With band alignment in G0W0 (on r2SCAN's bands), we obtain for the (010) surface plane of α-bismuth niobate (remark: about 0.6 eV more on a face of like energy) a limiting energy barrier from GaAs calculated with one-shot GW of 0.46 eV.